First-principles data

[DFT-r2SCAN] bixbyite In2O3, interstitial boron (B_i): volume that one added B atom takes up = 27.2 Å³, change of the cell's net moment with one B atom added = 0.00 μB
[DFT-r2SCAN] InGaN2 (Pmc21), interstitial boron (B_i): volume that one added B atom takes up = 19.2 Å³, change of the cell's net moment with one B atom added = 0.00 μB
[DFT-r2SCAN] MnCuAs (Pnma), interstitial boron (B_i): volume that one added B atom takes up = 21.2 Å³, change of the cell's net moment with one B atom added = 0.79 μB
[DFT-r2SCAN] alpha-SrSiO3 (C2/c), interstitial B: volume that one added B atom takes up = 6.5 Å³, change of the cell's net moment with one B atom added = 1 μB
[r2SCAN+rVV10] MgCd3Te4 (P-43m), interstitial boron (B_i): volume that one added B atom takes up = 20.3 Å³, change of the cell's net moment with one B atom added = 1 μB
[DFT-r2SCAN] YZr3N4 (Pm-3m), interstitial boron (B_i) (remark: with one N atom pushed out of its site): volume that one added B atom takes up = 15.5 Å³
[DFT-r2SCAN] SiO2 (C2/m), interstitial boron (B_i): volume that one added B atom takes up = -34.3 Å³, change of the cell's net moment with one B atom added = 1 μB
[DFT-r2SCAN] SnGe7 (P-43m), interstitial boron (B_i): volume that one added B atom takes up = 19.8 Å³, change of the cell's net moment with one B atom added = 0.00 μB
[DFT-r2SCAN] cubic Mg2Ge, interstitial boron (B_i): volume that one added B atom takes up = 15.6 Å³, change of the cell's net moment with one B atom added = 0.00 μB